4H-SiC covered by a-Sc₀.₇Er₀.₃O₁.₅ | r2SCAN with hybrid band edges (remark: a learned potential made the glass; 4f levels left out) | ΔE_v (hole barrier): 2.35 eV
triclinic HfZrO₄ (001) [baddeleyite (001)]/orthorhombic ScAlN₂ (010) [wurtzite (10-10)] junction | r2SCAN+rVV10 | work per unit area to separate the interface into two free surfaces: 2.38 J m⁻² | minimum atom–atom distance between film and substrate: 2.07 angstrom | interface dipole: 1.81 eV
tetragonal Ca₄Sb₂O (001)/tetragonal SnO₂ (110) heterointerface | r2SCAN+rVV10 with HSE06 band edges | valence-band offset (Ca₄Sb₂O minus SnO₂): 3.73 eV | conduction-band offset (Ca₄Sb₂O minus SnO₂): 2.24 eV
Al-terminated LiAlO₂ (101)–CoAl (110) interface | r2SCAN+rVV10 (remark: this method failed a lab check: a work of adhesion's change between two substrates) | reversible work per unit area to separate the interface into two free surfaces: 1.64 J m⁻² | work of adhesion W_ad (at most 2γ_metal): 1.64 J m⁻² | equilibrium wetting angle θ_eq: 113 °
tetragonal Ba₂TiSi₂O₈ (100)/cubic Si (111) heterointerface | r2SCAN+rVV10 with HSE06 band edges | valence-band offset (Ba₂TiSi₂O₈ minus Si): -3.84 eV | conduction-band offset (Ba₂TiSi₂O₈ minus Si): 0.903 eV
InSe (0001) [P6₃/mmc]/orthorhombic BaI₂ (001) junction | r2SCAN+rVV10 | work per unit area to separate the interface into two free surfaces: 0.206 J m⁻² | minimum atom–atom distance between film and substrate: 3.60 angstrom | interface dipole: -0.159 eV
tetragonal Ni₃P (101)/fcc Cu (111) junction, fit 2 | r2SCAN+rVV10 | work per unit area to separate the interface into two free surfaces: 3.22 J m⁻² | minimum atom–atom distance between film and substrate: 2.25 angstrom | interfacial contact potential: 0.104 eV
NbNiB₃ in Cmcm, No. 63 | r2SCAN (remark: the magnetic order is undecided) | maximum atomic magnetic moment μ_max: 0.14 Bohr magnetons | μ_0M: 0.05 T | magnitude of the spin polarization at the Fermi level: 50 % | ferromagnetic stabilization energy relative to the lowest competing magnetic order: 3 meV per magnetic atom
AlN/Al₀.₁₂₅Ga₀.₈₇₅N heterostructure, (0001) orientation, at the in-plane lattice constant of AlN | HSE06+SOC (remark: this method failed a lab check: barrier for holes) | valence-band offset (AlN minus Al₀.₁₂₅Ga₀.₈₇₅N): -0.768 eV
I4/mmm In(101) on P-6m2 WN(10-10), fit 2 | r2SCAN+rVV10 | work per unit area to separate the interface into two free surfaces: 0.970 J m⁻² | minimum atom–atom distance between film and substrate: 2.35 angstrom | interfacial contact potential: -1.16 eV
1T-PtTe₂ (0001)/fcc Cu (111) junction, fit 2 | r2SCAN+rVV10 | work per unit area to separate the interface into two free surfaces: 1.42 J m⁻² | minimum atom–atom distance between film and substrate: 2.50 angstrom | interfacial contact potential: -0.471 eV
Zr₃InC₂ in P6₃/mmc, No. 194 | r2SCAN+rVV10 | work of adhesion to Ru(0001) (r2SCAN+rVV10): 4.86 J m⁻²
Fm-3m Li2Te(111) on P41212 TeO2(110), fit 2 | r2SCAN+rVV10 | work per unit area to separate the interface into two free surfaces: 0.481 J m⁻² | minimum atom–atom distance between film and substrate: 1.84 angstrom | interface dipole: -0.182 eV
cubic CoSi₂ (111)/cubic RbAu (110) junction | r2SCAN+rVV10 | minimum atom–atom distance between film and substrate: 2.48 angstrom | interface dipole: 2.37 eV
cubic NaBr (100)/tetragonal Rb₂HgO₂ (001) heterointerface | r2SCAN+rVV10 with HSE06 band edges | valence-band offset (NaBr minus Rb₂HgO₂): -2.05 eV | conduction-band offset (NaBr minus Rb₂HgO₂): -0.104 eV
I-42m Cu2CdGeTe4(001) on F-43m SiC(100) | r2SCAN+rVV10 | minimum atom–atom distance between film and substrate: 2.08 angstrom | interface dipole: -1.32 eV